Computed values

Compound, Symmetry, Case, Method, Remark, Substitution energy [eV]
TiCo2Pt, P4_2/mmc, "scandium-for-titanium substitution (Sc_Ti), on 1 of 8 sublattice sites", GGA-PBEsol, -, 0.45
UGa3, Pm-3m, "cadmium-for-gallium substitution (Cd_Ga), on 1 of 24 sublattice sites", rMS-RPBEl, doubtful: it includes the strain energy of another functional's geometry, 1.08
Sn2Ge9Si, Cm, "Pb substituting for Sn (next to 4 Ge), 1 in 4", GGA-PBEsol, doubtful: it relaxed to a cell whose proportions differ from the given one's by over 8%, 0.68
pyrite-type GeN2, -, "lithium-for-germanium substitution (Li_Ge), on 1 of 8 sublattice sites", SevenNet-l3i5+D3(BJ) (machine-learned potential), -, -0.41
CuFeSb, R-3m, "lithium-for-copper substitution (Li_Cu) (6-fold site), on 1 of 8 sublattice sites", GGA-PBEsol, -, -0.33
Ti6Rh7Al16, Fm-3m, "gold-for-rhodium substitution (Au_Rh) (site 1 of 2), on 1 of 7 sublattice sites", r2SCAN+rVV10, -, 1.02
Ca2Mg3Ir, P6_3/mmc, "zirconium-for-calcium substitution (Zr_Ca), on 1 of 12 sublattice sites", GGA-PBEsol, -, 0.18
TiCr3C2Si2, P3m1, "nitrogen-for-carbon substitution (N_C) (next to 3 Cr and 3 Ti), on 1 of 8 sublattice sites", OFR2, doubtful: it includes the strain energy of another functional's geometry, -1.39
Sr2Ca2SbBiO, I4mm, "P substituting for Bi, 1 in 5", GGA-PBEsol, -, -0.29
SrBiO3, C2/c, "As substituting for Bi (site 2 of 2), 1 in 8", TM, doubtful: it includes the strain energy of another functional's geometry, -1.00
Ta7NbC4, P3m1, "chlorine-for-carbon substitution (Cl_C) (site 4 of 4), on 1 of 16 sublattice sites", HSE, doubtful: it includes the strain energy of another functional's geometry, 5.33
CuIn2Bi2, C2/c, "magnesium-for-indium substitution (Mg_In), on 1 of 12 sublattice sites", MACE-MPA-0 (machine-learned potential), -, -0.31